Computed values

Formula & System & Theory & Remark & Energy relative to 0.5 perovskite SrTiO3 + 0.5 perovskite CaTiO3 [meV per formula unit] \\
\hline
a (110) superlattice of perovskite SrTiO3 and CaTiO3 & 2 and 2 cation planes in turn, stress-free & r2SCAN+rVV10 & not checked against measurements & 64.0 \\